Relaxed structures from a DFT study of Zn on Hf's site near the interface of amorphous HfO2 on amorphous InGaZn4O7

They can include metastable forms and reference structures, such as a clean host or a free molecule. Learned potentials proposed many of the starting structures, and made any amorphous part.

A periodic cell (Ga11Hf39In11O157Zn45, charge -2), relaxed in r2SCAN:
263
Lattice="11 0 0 0 11 0 0 0 26.5684" pbc="T T T"
O 10.797 7.081 0.567
In 1.482 2.529 0.821
Zn 2.577 8.395 0.785
O 9.659 9.512 0.885
O 6.638 8.933 1.001
O 2.53 6.483 1.124
Zn 7.258 7.094 1.121
Zn 0.058 10.835 1.056
O 6.072 5.543 1.292
Zn 5.827 1.741 1.419
O 1.805 10.032 1.369
O 1.022 4.405 1.457
O 5.083 10.915 1.514
In 7.895 10.493 1.559
Zn 4.347 6.219 1.863
O 10.836 1.574 2.029
Zn 3.259 0.024 2.165
Zn 10.11 7.949 2.189
O 7.779 1.437 2.251
O 2.607 1.882 2.467
O 5.378 3.177 2.615
Zn 5.441 9.156 2.631
O 8.814 4.114 2.658
Zn 6.831 4.392 2.702
Ga 9.267 2.361 2.761
Zn 1.609 5.677 2.762
O 8.373 7.244 2.782
O 4.547 7.611 3.165
O 0.089 6.571 3.592
O 7.062 9.984 3.604
Zn 0.994 1.764 3.68
O 3.312 5.304 3.695
In 3.729 3.169 3.81
O 10.242 9.193 3.915
O 4.01 10.547 3.996
In 9.059 5.687 4.083
Zn 5.815 0.249 4.406
Zn 8.205 8.659 4.401
O 9.962 1.907 4.501
O 7.087 4.903 4.629
O 2.228 8.287 4.566
Ga 3.654 6.931 4.691
Ga 0.419 7.978 4.743
Zn 10.18 10.958 4.756
O 1.958 2.944 5.009
O 1.275 0.215 5.059
O 5.123 2.022 5.053
Ga 2.74 9.98 5.143
Zn 6.41 3.366 5.479
O 8.3 7.201 5.661
O 10.112 4.969 5.801
Zn 1.113 4.598 5.873
O 4.975 7.263 5.972
Zn 9.586 3.075 6.122
Zn 6.569 6.145 6.122
O 8.985 10.455 6.182
O 2.378 6.049 6.294
Ga 1.383 1.565 6.448
O 6.049 10.813 6.415
O 0.135 7.959 6.558
Zn 4.75 1.311 6.799
O 7.795 2.436 6.753
Zn 5.356 8.976 6.781
O 5.381 4.46 6.899
O 3.288 9.514 6.878
Ga 7.72 0.514 6.956
O 0.367 2.998 7.041
In 9.519 6.608 7.298
O 2.936 1.204 7.403
Zn 10.338 9.627 7.384
Zn 3.777 5.344 7.477
Zn 2.027 7.663 7.544
O 0.407 0.295 7.643
O 7.663 5.556 7.972
In 6.634 3.663 8.429
O 6.389 8.376 8.38
Ga 2.598 10.527 8.41
O 5.295 2.029 8.539
Zn 0.658 3.928 8.747
O 10.702 5.616 8.738
O 9.464 8.434 8.736
O 7.735 0.304 8.77
O 2.625 4.168 8.904
O 3.538 6.917 8.858
O 1.513 9.065 8.863
Zn 3.356 2.379 9.193
Ga 0.265 0.982 9.352
Zn 4.644 8.407 9.47
Zn 5.761 0.535 9.642
In 6.749 6.492 9.604
O 4.181 10.29 9.561
O 2.055 0.823 9.844
O 10.65 2.617 9.807
In 7.766 9.37 9.783
O 5.379 4.914 10.039
In 10.996 8.974 10.316
O 10.151 10.916 10.34
Zn 8.301 1.38 10.431
O 7.402 3.145 10.425
In 3.319 5.525 10.448
Ga 10.286 5.954 10.469
O 8.44 6.152 10.889
O 6.055 8.008 10.873
O 4.103 2.126 11.042
O 0.543 7.131 11.105
O 6.935 10.995 11.103
Zn 5.601 3.375 11.368
In 3.332 0.002 11.503
O 8.973 8.889 11.493
Zn 8.435 4.297 11.652
O 10.43 4.568 11.71
Zn 10.776 2.631 11.752
O 1.599 9.798 11.922
O 2.295 4.612 12.068
O 3.723 6.894 12.111
Zn 2.081 7.961 12.196
Zn 9.449 10.65 12.227
O 9.097 1.606 12.311
Zn 2.751 2.683 12.369
Zn 8.322 7.418 12.561
Ga 5.178 7.956 12.588
O 4.717 9.748 12.569
O 1.034 1.823 12.934
Zn 6.385 10.79 12.944
Zn 0.571 5.46 13.062
O 5.162 4.031 13.174
O 6.569 7.038 13.426
O 3.728 0.935 13.452
O 8.188 4.108 13.568
Zn 3.49 5.132 13.608
Zn 1.063 10.854 13.681
O 6.549 1.628 13.783
O 1.401 7.116 13.793
Ga 8.284 2.278 13.893
O 9.554 6.661 13.898
O 10.219 9.969 13.867
Zn 6.495 5.099 13.999
O 7.194 9.602 14.27
O 2.956 3.206 14.361
Zn 10.753 8.119 14.355
O 10.932 4.264 14.604
Zn 4.077 10.261 14.587
Hf 4.808 2.248 14.671
O 4.53 8.214 14.715
Hf 1.132 2.682 14.949
O 2.192 9.699 14.87
O 9.34 1.532 15.201
Hf 9.286 5.231 15.352
O 3.135 5.747 15.432
Hf 2.591 7.697 15.444
Hf 8.765 10.349 15.372
Hf 6.532 7.862 15.532
O 1.008 0.839 15.554
O 7.289 5.907 15.619
O 4.761 0.702 16.016
O 5.114 3.755 16.062
O 8.479 8.367 16.125
O 8.164 3.738 16.227
O 0.658 7.927 16.173
O 7.521 0.482 16.516
O 10.274 9.996 16.611
O 1.829 3.314 16.748
Hf 1.33 10.281 16.86
O 5.418 6.61 17.005
O 5.886 9.139 16.992
Hf 3.412 4.602 17.128
O 9.826 6.029 17.116
O 2.915 8.798 17.186
Hf 8.704 2.068 17.298
Hf 6.632 4.757 17.419
Hf 10.11 8.046 17.488
Hf 5.849 0.116 17.659
O 1.973 0.72 18.035
O 10.234 3.499 17.98
Hf 4.497 7.955 18.176
O 10.196 1.03 18.279
O 2.971 6.238 18.254
O 7.292 2.985 18.425
Hf 0.932 2.327 18.473
O 4.931 4.337 18.524
O 0.358 9.399 18.648
O 7.729 5.889 18.777
O 8.754 8.709 18.926
O 4.751 9.904 18.947
O 7.576 0.455 18.973
O 2.433 3.785 19.081
O 5.048 1.512 19.151
Hf 9.649 5.115 19.175
O 0.263 6.856 19.301
Hf 9.385 10.661 19.598
O 5.649 7.453 19.799
Hf 1.873 5.639 20.021
Hf 4.218 3.218 20.089
Hf 7.684 7.645 20.272
O 0.768 1.901 20.449
Hf 7.287 2.083 20.443
O 8.76 3.696 20.437
O 0.183 4.479 20.409
Hf 1.086 8.742 20.38
Hf 4.366 10.989 20.539
O 2.77 7.536 20.566
O 2.417 10.28 20.594
O 9.084 1.211 20.88
O 9.066 6.416 20.966
O 5.889 3.477 21.118
O 10.909 10.334 21.059
O 3.378 1.659 21.233
O 3.442 4.904 21.232
O 6.198 0.511 21.343
O 8.365 9.543 21.274
Hf 10.256 2.838 21.495
Hf 4.676 7.396 21.643
Hf 1.62 0.688 21.88
O 4.713 9.463 21.869
O 0.044 8.028 22.11
O 6.724 7.998 22.134
O 1.277 5.913 22.367
O 5.738 5.886 22.462
O 7.608 2.492 22.697
Hf 10.05 6.128 22.721
Hf 6.59 10.041 22.662
O 1.544 3.181 22.846
Hf 9.888 9.854 22.816
O 10.839 1.15 22.906
Hf 6.405 4.097 23.089
O 10.2 4.073 23.087
O 1.675 9.712 23.109
Hf 2.759 4.62 23.167
O 3.563 7.314 23.314
O 8.172 5.454 23.548
O 4.485 3.472 23.629
Hf 1.614 7.678 23.564
O 8.983 8.02 23.632
O 8.261 10.816 23.563
O 2.323 1.01 23.831
O 5.653 0.625 24.145
Hf 7.037 7.085 24.091
Hf 0.468 2.43 24.494
O 6.181 8.953 24.467
Hf 7.661 1.446 24.63
O 10.956 6.703 24.586
O 10.624 9.774 24.746
Hf 4.047 1.82 24.832
Zn 9.061 4.057 24.845
O 2.444 5.733 24.898
O 9.484 2.055 25.03
O 7.124 3.47 25.044
O 5.708 5.861 25.048
Hf 1.753 10.432 25.06
Zn 4.09 6.907 25.253
O 1.834 8.43 25.444
O 2.337 2.957 25.516
O 10.911 4.111 25.645
Hf 9.831 8.135 25.656
O 3.62 10.933 25.757
O 8.095 7.195 25.91
O 0.751 0.935 26.057
Hf 5.448 9.982 26.092
O 7.165 0.297 26.278
Zn 5.833 4.339 26.298
O 4.986 2.563 26.412
Hf 0.996 5.654 26.367
O 4.356 8.308 26.528

A periodic cell (Ga11Hf39In11O157Zn45, charge +4), relaxed in r2SCAN:
263
Lattice="11 0 0 0 11 0 0 0 26.5684" pbc="T T T"
O 4.741 8.576 0.196
O 10.946 7.211 0.601
O 2.882 6.523 0.726
O 6.091 8.614 0.817
In 1.353 2.582 0.878
O 9.524 9.533 0.959
Zn 0.003 10.83 0.972
Zn 7.279 6.95 1.134
O 1.87 10.034 1.115
O 6.046 5.469 1.31
Zn 2.716 8.345 1.35
O 5.288 10.99 1.442
Zn 5.822 1.867 1.47
O 1.216 4.532 1.491
In 7.806 10.558 1.643
Zn 3.335 0.112 1.94
O 10.749 1.578 2.026
Zn 4.304 6.005 1.977
Zn 10.071 7.95 2.216
O 7.676 1.504 2.336
O 2.57 1.838 2.45
O 5.286 3.27 2.625
O 8.794 4.155 2.679
Zn 6.829 4.354 2.739
O 8.305 7.271 2.745
Ga 9.213 2.388 2.799
Zn 5.296 9.19 2.768
O 4.063 7.787 2.866
Zn 1.38 5.213 3.234
O 6.968 9.928 3.521
O 3.369 5.407 3.647
Zn 0.91 1.83 3.692
O 0.018 6.542 3.66
In 3.61 3.219 3.775
O 10.192 9.19 3.925
O 3.986 10.541 3.853
In 8.963 5.744 4.127
Zn 5.741 0.33 4.365
O 1.602 3.525 4.423
O 9.877 1.884 4.521
O 7.011 4.88 4.632
Ga 3.519 7.031 4.64
O 2.123 8.386 4.604
Zn 8.176 8.784 4.568
Zn 10.121 10.962 4.73
Ga 0.342 7.975 4.786
O 4.933 2.071 5.041
O 1.265 0.33 5.063
Ga 2.736 10.068 5.101
Zn 6.296 3.355 5.505
O 8.184 7.204 5.668
O 5.006 7.411 5.667
Zn 0.969 4.697 5.916
O 9.972 4.979 5.857
Zn 9.506 3.084 6.115
Zn 6.45 6.149 6.11
O 8.826 10.356 6.065
O 2.322 6.096 6.269
O 5.993 10.867 6.319
Ga 1.144 1.379 6.625
O 0.011 7.92 6.583
O 7.712 2.428 6.724
Zn 5.333 8.997 6.739
Zn 4.627 1.272 6.786
O 3.357 9.64 6.814
Ga 7.659 0.512 6.922
O 0.401 3.014 6.924
O 5.306 4.529 6.882
In 9.406 6.568 7.336
O 2.8 1.2 7.414
Zn 10.158 9.572 7.37
Zn 3.648 5.284 7.495
Zn 1.867 7.581 7.599
O 0.042 0.316 7.666
O 7.576 5.533 7.966
O 6.319 8.346 8.338
In 6.55 3.655 8.431
Ga 2.655 10.473 8.422
O 5.194 2.021 8.51
O 7.681 0.271 8.731
Zn 0.603 3.885 8.723
O 10.68 5.594 8.724
O 3.442 6.896 8.842
O 9.372 8.39 8.75
O 1.444 9.098 8.778
O 2.573 4.149 8.895
Zn 3.276 2.356 9.21
Ga 0.212 0.919 9.414
Zn 4.604 8.35 9.419
Zn 5.744 0.538 9.601
In 6.717 6.461 9.623
O 4.18 10.25 9.574
O 2.015 0.757 9.818
O 10.646 2.586 9.811
In 7.7 9.347 9.798
O 5.327 4.891 10.032
In 10.943 8.931 10.286
Zn 8.274 1.354 10.421
O 7.356 3.113 10.408
In 3.271 5.51 10.449
O 10.095 10.859 10.368
Ga 10.278 5.915 10.468
O 8.421 6.116 10.88
O 6.018 8.011 10.852
O 4.048 2.084 11.058
O 0.55 7.111 11.06
O 6.894 10.985 11.077
Zn 5.572 3.349 11.364
O 8.93 8.866 11.512
In 3.312 10.967 11.485
Zn 8.418 4.257 11.634
O 10.422 4.544 11.716
Zn 10.773 2.614 11.766
O 1.589 9.783 11.932
O 2.296 4.574 12.085
O 3.705 6.88 12.119
Zn 2.046 7.936 12.19
Zn 9.451 10.613 12.248
O 9.092 1.577 12.291
Zn 2.748 2.655 12.411
Zn 8.3 7.374 12.547
Ga 5.17 7.935 12.569
O 4.737 9.755 12.603
Zn 6.447 10.767 12.93
O 1.022 1.81 12.976
Zn 0.576 5.419 13.066
O 5.159 3.994 13.17
O 6.539 7.024 13.437
O 3.67 0.889 13.476
O 8.197 4.089 13.567
Zn 3.516 5.125 13.584
Zn 1.074 10.848 13.689
O 6.554 1.597 13.775
O 1.384 7.092 13.799
Ga 8.292 2.256 13.862
O 9.553 6.642 13.865
O 10.229 9.967 13.903
Zn 6.5 5.074 13.979
Zn 10.733 8.105 14.303
O 7.176 9.579 14.3
O 2.98 3.16 14.382
Zn 4.107 10.23 14.549
O 10.96 4.243 14.633
Hf 4.846 2.233 14.694
O 4.517 8.24 14.735
O 2.223 9.701 14.863
Hf 1.144 2.659 14.986
O 9.352 1.518 15.184
Hf 9.303 5.232 15.318
O 3.156 5.736 15.407
Hf 2.585 7.684 15.43
Hf 8.757 10.315 15.378
Hf 6.545 7.833 15.546
O 1.012 0.813 15.605
O 7.292 5.881 15.62
O 4.779 0.642 15.984
O 5.162 3.737 16.039
O 0.639 8.019 16.143
O 8.52 8.328 16.111
O 8.234 3.741 16.24
O 7.531 0.476 16.507
O 10.236 10.03 16.716
O 1.874 3.277 16.801
Hf 1.34 10.251 16.881
O 5.396 6.559 17.012
O 5.901 9.085 17.027
Hf 3.431 4.606 17.1
O 9.867 5.978 17.115
Hf 8.749 2.039 17.213
O 2.908 8.762 17.183
Hf 6.641 4.722 17.379
Hf 10.14 7.977 17.502
Hf 5.861 0.045 17.655
O 2.002 0.651 18.111
O 10.283 3.447 18.109
O 2.965 6.194 18.247
Hf 4.465 7.907 18.205
O 10.226 0.997 18.281
O 7.29 2.881 18.335
Hf 0.991 2.277 18.527
O 4.928 4.263 18.498
O 0.371 9.351 18.688
O 7.751 5.84 18.766
O 8.777 8.641 18.904
O 7.565 0.289 18.961
O 4.737 9.876 18.98
O 5.142 1.487 19.216
O 2.369 3.773 19.215
Hf 9.642 5.09 19.2
O 0.276 6.779 19.287
Hf 9.409 10.556 19.585
O 5.685 7.375 19.785
Hf 4.229 3.232 20.1
Hf 1.899 5.658 20.054
Hf 7.708 7.578 20.221
Hf 7.252 1.989 20.264
O 8.678 3.646 20.404
Hf 1.141 8.762 20.408
O 0.702 1.98 20.538
O 2.849 7.578 20.455
Hf 4.418 10.975 20.579
O 0.014 4.633 20.739
O 2.464 10.271 20.689
O 9.04 1.148 20.796
O 9.049 6.359 20.975
O 5.954 3.395 21.129
O 3.641 5.026 21.144
O 10.938 10.349 21.089
O 3.384 1.663 21.219
O 8.44 9.495 21.271
O 6.254 0.509 21.411
Hf 10.08 2.747 21.566
Hf 4.742 7.404 21.62
Hf 1.63 0.71 21.889
O 4.823 9.43 21.887
O 6.801 7.912 22.098
O 0.057 7.979 22.108
O 1.442 5.964 22.292
Hf 10.313 5.929 22.487
Hf 6.801 9.962 22.567
O 7.956 2.531 22.727
O 5.807 5.887 22.673
Hf 10.062 9.808 22.924
O 10.9 1.229 22.975
Hf 6.599 4.063 22.957
O 1.897 3.361 23.084
O 10.394 3.958 23.21
Hf 3.114 4.871 23.153
O 3.564 7.154 23.197
O 1.513 9.757 23.158
O 8.401 10.875 23.528
O 8.328 5.458 23.552
Hf 1.661 7.684 23.602
O 4.703 3.557 23.668
O 2.395 1.008 23.848
O 8.928 8.224 23.774
Hf 7.092 7.102 24.11
O 5.769 0.754 24.278
O 6.242 9.011 24.413
Hf 0.63 2.545 24.493
Hf 7.812 1.453 24.603
O 0.011 6.756 24.565
Hf 4.024 1.979 24.817
O 2.423 5.754 24.848
Zn 9.16 4.122 24.872
O 10.782 9.717 24.929
O 7.198 3.542 24.999
O 9.555 2.197 25.148
O 5.629 6.113 25.243
Hf 1.865 10.441 25.159
O 2.43 8.482 25.328
Zn 3.933 7.007 25.571
O 2.454 2.945 25.688
Hf 9.823 8.117 25.696
O 3.724 0.125 25.811
O 0.02 4.136 25.753
Hf 5.595 10.313 25.866
O 8.104 7.117 25.973
O 0.777 0.98 26.065
Zn 5.875 4.45 26.181
O 7.389 0.222 26.262
O 5.182 2.67 26.395
Hf 1.1 5.731 26.416

A periodic cell (Ga11Hf39In11O157Zn45), relaxed in r2SCAN:
263
Lattice="11 0 0 0 11 0 0 0 26.5684" pbc="T T T"
O 4.347 8.382 0.027
O 10.836 7.092 0.547
Zn 2.543 8.4 0.813
In 1.399 2.521 0.854
O 9.634 9.486 0.88
O 6.599 8.89 0.982
Zn 0.013 10.833 1.005
Zn 7.265 7.068 1.131
O 2.546 6.52 1.178
O 6.059 5.516 1.271
O 1.803 10.071 1.286
Zn 5.862 1.747 1.457
O 1.075 4.432 1.48
O 5.104 10.915 1.481
In 7.883 10.44 1.608
Zn 4.35 6.163 1.932
O 10.8 1.554 2.027
Zn 3.256 0.048 2.117
Zn 10.1 7.932 2.182
O 7.756 1.409 2.264
O 2.586 1.869 2.469
O 5.34 3.202 2.588
Zn 5.375 9.173 2.628
O 8.792 4.101 2.658
Zn 6.821 4.38 2.713
Ga 9.239 2.345 2.784
Zn 1.604 5.698 2.805
O 8.361 7.235 2.764
O 4.564 7.587 3.184
O 0.068 6.581 3.581
O 7.034 9.957 3.597
Zn 0.976 1.751 3.687
O 3.328 5.302 3.686
In 3.704 3.158 3.814
O 10.234 9.196 3.901
O 4.022 10.5 3.933
In 9.038 5.691 4.088
Zn 5.809 0.243 4.413
O 9.959 1.898 4.509
O 2.224 8.283 4.536
Zn 8.22 8.714 4.484
O 7.064 4.896 4.62
Ga 3.637 6.916 4.731
Ga 0.411 7.985 4.736
Zn 10.194 10.951 4.776
O 1.287 0.208 5.048
O 5.11 2.016 5.03
O 1.939 2.949 4.998
Ga 2.749 9.974 5.119
Zn 6.402 3.357 5.491
O 8.293 7.192 5.655
O 10.103 4.974 5.792
Zn 1.104 4.605 5.876
O 4.986 7.271 5.966
Zn 9.585 3.082 6.136
Zn 6.564 6.136 6.134
O 8.935 10.391 6.134
O 2.395 6.056 6.267
Ga 1.361 1.568 6.446
O 6.038 10.819 6.402
O 0.132 7.955 6.547
O 7.792 2.425 6.735
Zn 4.741 1.321 6.793
Zn 5.358 8.979 6.783
Ga 7.72 0.503 6.938
O 5.368 4.454 6.893
O 3.304 9.517 6.851
O 0.376 3.029 7.038
In 9.513 6.609 7.299
O 2.92 1.195 7.383
Zn 10.337 9.628 7.377
Zn 3.764 5.332 7.495
Zn 2.018 7.67 7.541
O 0.3 0.355 7.593
O 7.65 5.555 7.961
In 6.619 3.667 8.432
O 6.388 8.377 8.376
Ga 2.63 10.529 8.4
O 5.278 2.032 8.533
O 10.698 5.627 8.737
O 9.46 8.437 8.725
O 7.734 0.306 8.751
Zn 0.653 3.94 8.754
O 1.478 9.113 8.806
O 2.623 4.181 8.903
O 3.511 6.93 8.854
Zn 3.339 2.384 9.191
Ga 0.25 0.992 9.324
Zn 4.645 8.403 9.462
Zn 5.766 0.539 9.629
In 6.751 6.496 9.602
O 4.185 10.289 9.555
O 2.044 0.823 9.812
O 10.659 2.628 9.817
In 7.77 9.378 9.774
O 5.368 4.925 10.031
In 10.995 8.99 10.3
O 10.143 10.926 10.322
Zn 8.307 1.391 10.411
O 7.395 3.153 10.421
In 3.308 5.535 10.453
Ga 10.291 5.968 10.471
O 8.441 6.161 10.884
O 6.054 8.019 10.868
O 4.082 2.133 11.039
O 6.939 0.004 11.091
O 0.561 7.149 11.076
Zn 5.589 3.379 11.358
In 3.325 0.02 11.489
O 8.975 8.9 11.488
Zn 8.44 4.304 11.643
O 10.435 4.586 11.717
Zn 10.795 2.645 11.756
O 1.593 9.822 11.919
O 2.299 4.617 12.086
O 3.717 6.907 12.113
Zn 2.077 7.982 12.176
Zn 9.455 10.665 12.208
O 9.105 1.623 12.29
Zn 2.757 2.691 12.401
Zn 8.303 7.431 12.543
Ga 5.173 7.974 12.571
O 4.705 9.768 12.571
Zn 6.385 10.798 12.926
O 1.027 1.856 12.986
Zn 0.587 5.464 13.063
O 5.157 4.034 13.167
O 3.717 0.97 13.448
O 6.552 7.051 13.423
O 8.195 4.128 13.57
Zn 3.503 5.153 13.609
Zn 1.054 10.899 13.688
O 6.552 1.633 13.776
O 1.387 7.143 13.777
Ga 8.283 2.292 13.853
O 9.54 6.695 13.885
O 10.213 10.008 13.867
Zn 6.494 5.109 13.977
Zn 10.744 8.153 14.311
O 7.157 9.607 14.278
O 2.968 3.234 14.408
O 10.949 4.303 14.644
Zn 4.075 10.289 14.578
Hf 4.819 2.258 14.674
O 4.514 8.238 14.72
O 2.182 9.756 14.881
Hf 1.15 2.723 14.994
O 9.316 1.551 15.185
Hf 9.288 5.283 15.341
O 3.118 5.782 15.435
Hf 2.575 7.738 15.413
Hf 8.739 10.356 15.356
Hf 6.505 7.864 15.525
O 0.983 0.89 15.62
O 7.267 5.914 15.62
O 4.764 0.707 16.013
O 5.132 3.784 16.044
O 0.635 7.978 16.147
O 8.463 8.373 16.107
O 8.214 3.785 16.251
O 7.527 0.487 16.534
O 10.234 10.033 16.623
O 1.851 3.332 16.829
Hf 1.3 10.29 16.865
O 5.372 6.571 17.019
O 5.868 9.113 17.01
Hf 3.407 4.653 17.117
O 9.819 6.044 17.131
Hf 8.735 2.078 17.225
O 2.884 8.779 17.19
Hf 6.608 4.729 17.383
Hf 10.079 8.055 17.447
Hf 5.838 0.079 17.659
O 1.946 0.691 18.102
O 10.263 3.527 18.083
Hf 4.452 7.927 18.188
O 10.155 1.045 18.311
O 7.246 2.872 18.335
O 2.967 6.218 18.32
Hf 0.921 2.309 18.523
O 4.894 4.271 18.518
O 0.309 9.393 18.65
O 7.698 5.837 18.773
O 8.742 8.656 18.917
O 7.497 0.288 18.996
O 4.71 9.888 18.96
O 5.083 1.499 19.214
Hf 9.59 5.115 19.206
O 2.318 3.787 19.259
O 0.292 6.835 19.354
Hf 9.358 10.598 19.567
O 5.627 7.414 19.807
Hf 4.185 3.234 20.113
Hf 1.854 5.65 20.12
Hf 7.201 1.988 20.306
Hf 7.656 7.633 20.266
O 8.645 3.639 20.389
Hf 1.063 8.729 20.368
O 0.639 1.987 20.53
O 2.767 7.561 20.583
O 2.389 10.274 20.599
Hf 4.343 10.967 20.556
O 10.964 4.664 20.751
O 8.973 1.117 20.85
O 8.992 6.393 20.984
O 5.895 3.393 21.142
O 10.878 10.32 21.067
O 3.316 1.654 21.201
O 3.592 5.022 21.215
O 8.344 9.497 21.278
O 6.159 0.507 21.41
Hf 10.015 2.734 21.563
Hf 4.675 7.361 21.64
Hf 1.57 0.684 21.846
O 4.703 9.426 21.882
O 0.024 7.97 22.09
O 6.705 7.956 22.128
O 1.414 5.934 22.369
Hf 10.247 5.918 22.516
O 5.778 5.856 22.572
O 7.846 2.511 22.708
Hf 6.601 10.002 22.664
Hf 9.878 9.792 22.832
O 10.847 1.192 22.941
Hf 6.528 4.04 23.012
O 1.807 3.352 23.057
O 1.631 9.714 23.096
O 10.324 3.928 23.195
Hf 3.035 4.786 23.227
O 3.567 7.216 23.33
O 8.283 5.401 23.523
O 8.279 10.829 23.548
Hf 1.601 7.7 23.558
O 4.633 3.463 23.665
O 8.912 8.12 23.693
O 2.323 1.016 23.798
Hf 7.099 7.049 24.067
O 5.702 0.584 24.209
Hf 0.574 2.495 24.466
O 10.973 6.677 24.512
O 6.163 8.896 24.468
Hf 7.713 1.397 24.67
Hf 4.04 1.841 24.831
O 10.652 9.739 24.762
Zn 9.112 4.05 24.859
O 7.176 3.468 25.025
O 2.545 5.708 25.009
O 9.505 2.1 25.102
O 5.712 5.896 25.114
Hf 1.749 10.449 25.055
Zn 4.126 6.994 25.31
O 1.914 8.436 25.423
O 2.425 2.869 25.644
Hf 9.826 8.092 25.631
O 10.972 4.089 25.71
O 3.636 10.953 25.726
O 8.108 7.109 25.924
O 0.725 0.941 26.028
Hf 5.482 10.045 26.032
O 7.242 0.235 26.29
Zn 5.871 4.342 26.25
O 5.133 2.544 26.382
Hf 1.04 5.658 26.389
